{"compound": "Li2O", "space_group": "#225", "system": "Ge_O, 1 in 16", "method": "PBEsol+SOC", "total spin magnetic moment of the cell [μB]": 1.981, "largest on-site spin moment [μB]": 0.662, "highest atom-resolved orbital moment mL in absolute value [μB]": 0.248}
{"compound": "Ca3Y3AgS8", "space_group": "#166", "system": "neutral V_Y, 30-atom cell", "method": "DFT-LDA", "total spin magnetic moment of the cell [μB]": 0.990, "largest on-site spin moment [μB]": 0.225}
{"compound": "GaAlBN3", "space_group": "#4", "system": "Ge_B, 1 in 6", "method": "DFT (PBEsol)", "remark": "doubtful: the cell isn't fully relaxed", "total spin magnetic moment of the cell [μB]": 0.926, "largest on-site spin moment [μB]": 0.121}
{"compound": "scheelite-type BaMoO4", "space_group": "I41/a", "system": "Fe substituting for Mo, 1 in 4", "method": "rMS-RPBEl", "total spin magnetic moment of the cell [μB]": 1.999, "largest on-site spin moment [μB]": 1.205}
{"compound": "high-pressure clinoenstatite (MgSiO3)", "space_group": "C2/c", "system": "C substituting for O (4-fold site), 8.33% C", "method": "DFT (PBEsol)", "total spin magnetic moment of the cell [μB]": 2, "largest on-site spin moment [μB]": 0.932}
{"compound": "ordered AgCd0.5Zn1.5GaS4", "space_group": "#1", "system": "Cu_Zn (site 3 of 3), 1 in 6", "method": "r2SCAN meta-GGA", "total spin magnetic moment of the cell [μB]": 1, "largest on-site spin moment [μB]": 0.341}
{"compound": "BaMnPtO6", "space_group": "#149", "system": "neutral V_O, 27-atom cell", "method": "r2SCAN+rVV10", "total spin magnetic moment of the cell [μB]": 5, "largest on-site spin moment [μB]": 2.413}
{"compound": "tetragonal AgInS2", "system": "Rh_In, 1 in 8", "method": "r2SCAN meta-GGA", "remark": "doubtful: the moment doesn't fit the electron count, so bands are partly filled on this k-mesh", "total spin magnetic moment of the cell [μB]": 0.815, "largest on-site spin moment [μB]": 0.454}
{"compound": "CrPtPd6", "space_group": "#123", "system": "Au_Pt, 1 in 4", "method": "vdW-DF-C09", "remark": "doubtful", "total spin magnetic moment of the cell [μB]": 9.25}
{"compound": "stannite CuMn2InSe4", "system": "neutral Cu_Mn, 32-atom cell", "method": "DFT (PBEsol)", "total spin magnetic moment of the cell [μB]": 4, "largest on-site spin moment [μB]": 4.025}
{"compound": "eulytite (Bi4Si3O12)", "system": "Ti_Bi, 1 in 8", "method": "r2SCAN meta-GGA", "total spin magnetic moment of the cell [μB]": 1, "largest on-site spin moment [μB]": 0.707}
{"compound": "thortveitite (Sc2Si2O7)", "space_group": "C2/m", "system": "As substituting for Si, 1 in 8", "method": "DFT (PBEsol)", "total spin magnetic moment of the cell [μB]": 1, "largest on-site spin moment [μB]": 0.165}